DFT results

According to MACE-MPA-0 (machine-learned potential), HgPbTe₂ (P4/mmm) has a C44 of 9.36 GPa, a Poisson's ratio (Voigt–Reuss–Hill average) of 0.327, a speed of sound (longitudinal, polycrystalline) of 2.523 km/s, a polycrystalline transverse sound velocity of 1.280 km/s and an elastic Debye temperature θD of 133.0 K.
At the PET-OMat-S (machine-learned potential) level, CaMg4Yb (P-6m2) shows a C44 of 18.05 GPa.
According to SevenNet-l3i5 (machine-learned potential), SnNbBa₂O₆ (P4/mmm) has a C44 of 71.03 GPa, a Poisson's ratio (Voigt–Reuss–Hill average) of 0.254, a speed of sound (longitudinal, polycrystalline) of 6.016 km/s, a polycrystalline transverse sound velocity of 3.457 km/s and an elastic Debye temperature θD of 466.7 K.
At the SevenNet-0 (machine-learned potential) level, Cd3SeTe2 (I-4m2) shows a C44 of 13.88 GPa, a Poisson's ratio (Voigt–Reuss–Hill average) of 0.373, a speed of sound (longitudinal, polycrystalline) of 3.010 km/s, a polycrystalline transverse sound velocity of 1.354 km/s and an elastic Debye temperature θD of 140.1 K.